Simulation summary

HfSiO4 (hafnium silicate) (space group #141), Y-vacancy pair (Y_Hf–V_O), in its lowest form at each charge by DD-r2SCAN (remark: not checked against measurements) → relaxation volume of the defect with charge -1, electron chemical potential at the VBM 4.7 Å³, relaxation volume at charge -1, Fermi level at the bottom of the conduction band 0.8 Å³, strain derivative of the defect formation energy, dE_f/dε, for biaxial tension in the (001) plane, q = -1, EF at the VBM -102 meV/%, strain sensitivity of the defect formation energy under [100] uniaxial tensile stress, signed minimum over orientations (q = -1, Fermi level at VBM) -67 meV/%, formation energy change per unit tensile strain under [100] uniaxial stress, highest value over orientations, q = -1, EF at the valence band maximum -30 meV/%
the aqueous equilibrium [MoO3(OH)]⁻ + C7H6O3 ⇌ [MoO2(C7H4O3)(OH)(H2O)]⁻, ligand, in any protonation state: salicylate by PBE0-D3(BJ)/SMD//B3LYP-D4 with no outer waters (remark: not checked against measurements, and ωB97M-V/SMD's mean absolute error on binding constants is 9.3 log units) → decimal logarithm of the equilibrium constant K at 25 °C -3.7
a-InGaZnO (In:Ga:Zn = 3:1:2), O atom (bonded to 1 In, 1 Ga and 1 Zn; 3.23 Å from the defect) at interstitial H (charge -1; as a hydroxyl; nearest metals Ga at 2.4 Å, Ga at 2.5 Å, In at 2.6 Å, In at 2.7 Å and Zn at 3.2 Å) by LAK on r2SCAN geometries (remark: such values missed their lab check; a learned potential made the glass; it may ionize in a larger cell; metals trap two of the electrons, and in HSE06 such forms are almost never as stable as charge +1) → ¹⁷O quadrupole coupling C_Q (eQV_zz/h) 4.88 MHz
α-cristobalite SiO2(101) with 2.4 OSiMe3 and 2.4 OH per nm², etch step (*O)Si(CH3)3 + HF(g) + NH3(g) → *OH + NH3(g) + SiF(CH3)3(g) (HF breaking the last Si-O back bond, with NH3 as the proton's relay), 1.63 nm² cell by RPBE//r2SCAN+rVV10 (remark: not checked against measurements) → ΔE (separated reactants → separated products) -1.57 eV, reaction energy from the separated reactants to the adsorbed products, before desorption -1.59 eV, total desorption energy of both gaseous products 0.02 eV
TiN(001)/amorphous Al2O3/TiN(001), O atom (bonded to 3 Al at 1.73 to 1.82 Å; 2.7 Å from the defect's centre; 3.8 Å into the amorphous Al2O3 from the electrode's outer plane) at interstitial O (1.9 Å into the amorphous Al2O3 from the electrode's outer plane) in a stack by PBEsol ΔSCF on r2SCAN geometries (remark: atoms' shifts narrowly missed their lab check; one small model of the interface; the stack has a lower, rebuilt form; includes a wider rearrangement of the stack) → ΔEB(O 1s) relative to the same atom in the defect-free system -0.33 eV, initial-state part of the defect-induced O 1s BE shift (same atom, with vs. without the defect) -0.38 eV, ΔEB^final(O 1s), screening term only, vs. the same atom without the defect 0.05 eV
vanadium in place of an tungsten atom in amorphous Ni55W45, mean over sites by PBEsol on r2SCAN geometries (remark: not checked against measurements; a learned potential made the glass; only 1 site gave a value) → substitutional formation energy referenced to bulk V and bulk W -0.26 eV
an intermediate of the gas-phase ligand exchange RhF6 + Al(C2H5)3 → Rh(C2H5)F5 + Al(C2H5)2F, quartet, whose only reacting bonds are the old Rh-F and the new Al-F, off the path by PW6B95-D3(BJ)//ωB97X-D3(BJ) (remark: not checked against measurements) → ΔH(298 K) relative to separated reactants -594.4 kJ mol⁻¹
vanadium in place of an tantalum atom in amorphous Ta40W35Si25, mean over sites by RPBE on r2SCAN geometries (remark: not checked against measurements; a learned potential made the glass; only 2 sites gave a value) → substitutional formation energy referenced to bulk V and bulk Ta -0.02 eV
Hf (hafnium) (space group #194), (10-10) slab, 16.6 Å slab, relaxed in the 1×1 cell, cut between atomic planes 1.84 Å apart, for the Hf atom 0.88 Å below the outermost atom by DFT-r2SCAN (remark: r2SCAN probably overstates the clean faces' magnetism) → outward displacement from the ideal bulk position -0.06 angstrom, lateral atomic relaxation from the bulk-truncated position 0.00 angstrom, Bader charge -0.10 e, nearest-neighbour Hf-Hf distance 3.084 angstrom, atomic moment μat 0.18 Bohr magnetons
rearranged form of fluorinated β-Ga2O3(010), with terminal F and bridging F, recoil ejection of F from the surface, kick along the outward normal to the F atom, which has 2 F-Ga bonds to the surface and lies 0.31 Å below the highest atom, 1.37 nm² cell at 0 K by r2SCAN molecular dynamics (remark: not checked against measurements; from the kinematics of one elastic head-on hit from behind, so not a sputtering threshold) → min. He ion impact energy for threshold recoil 11.5 eV, min. Ne ion impact energy for threshold recoil 6.61 eV, min. Ar ion impact energy for threshold recoil 7.55 eV, min. Kr ion impact energy for threshold recoil 11.0 eV, min. Xe ion impact energy for threshold recoil 14.9 eV, lowest primary electron energy able to impart the threshold recoil 54.3 keV
anatase titanium dioxide, N at the O position (N_O), net spin 1 μB at charge +2 and 0 μB at charge +1, in a metastable form at charge +1 by DD-r2SCAN (remark: one charge is never the lowest (negative U); it has rearranged away from the named sites; a lower electronic state was found; such values missed their lab check) → vertical absorption energy for exciting an electron from the defect at charge +1 to the conduction band 2.32 eV
beta-silicon nitride (space group #176), B-O pair (B_Si–O_N), on the N site with 3 Si neighbours at a mean 1.74 Å, net spin 1 μB at charge -1 and 0 μB at charge -2, in a metastable form at charge -1 by DFT-r2SCAN (remark: one charge is never the lowest (negative U); the pair isn't bound at some charges; such values missed their lab check) → reorganisation energy λ for q = -1, starting at the q = -2 equilibrium geometry 1.71 eV, HR factor, q = -1, starting at the q = -2 geometry 32, effective phonon energy at charge -1, -1/-2 configuration coordinate 50 meV, reorganisation energy λ for q = -2, starting at the q = -1 equilibrium geometry 1.65 eV, HR factor, q = -2, starting at the q = -1 geometry 25, effective phonon energy at charge -2, -1/-2 configuration coordinate 62 meV
amorphous In-Ga-O with In:Ga = 1:5, O atom (bonded to 1 In and 2 Ga; to 2 Ga without the defect; 3.09 Å from the defect) at interstitial H (charge -1; as a hydroxyl; nearest metals Ga at 2.4 Å, In at 2.6 Å, Ga at 2.6 Å, Ga at 2.9 Å and In at 3.2 Å) by HSE06 on r2SCAN geometries (remark: such values missed their lab check; a learned potential made the glass; metals trap two of the electrons, and in HSE06 such forms are almost never as stable as charge +1; includes a lasting rearrangement of the glass) → ¹⁷O quadrupole coupling C_Q (eQV_zz/h) 5.47 MHz
a-InGaZnO (In:Ga:Zn = 1:2:1), O atom (bonded to 2 Ga and 1 Zn; 2.64 Å from the defect) at interstitial H (charge -1; as H on metal; nearest metals Ga at 1.6 Å, In at 2.1 Å, Zn at 2.9 Å, Zn at 3.4 Å and Zn at 3.4 Å) by HSE06 on r2SCAN geometries (remark: such values missed their lab check; a learned potential made the glass; usually not the lowest form at this charge; includes a lasting rearrangement of the glass) → ¹⁷O quadrupole coupling C_Q (eQV_zz/h) 4.79 MHz
rutile SnO2 (space group P42/mnm), Ta on Sn's site next to a vacancy of Sn, charge -2, spin 1/2, about C1 symmetry, nucleus: Sn with 6 O at 1.97 to 2.10 Å, 5.07 Å from the atom with the most spin by DFT-HSE06 → Voronoi atomic spin population ρ 0.000 electrons
gaseous Si(NMe2)3(OMe), name: tris(dimethylamino)(methoxy)silane by G0W0@ωB97X-D3(BJ)//ωB97X-D3(BJ) → negative of the energy of occupied level 7 relative to vacuum, counted from the highest, degenerate levels grouped 12.9 eV, negative of the energy of occupied level 8 relative to vacuum, counted from the highest, degenerate levels grouped 13.4 eV, negative of the energy of occupied level 9 relative to vacuum, counted from the highest, degenerate levels grouped 13.7 eV, negative of the energy of occupied level 10 relative to vacuum, counted from the highest, degenerate levels grouped 14.6 eV, negative of the energy of occupied level 11 relative to vacuum, counted from the highest, degenerate levels grouped 14.8 eV, negative of the energy of occupied level 12 relative to vacuum, counted from the highest, degenerate levels grouped 15.1 eV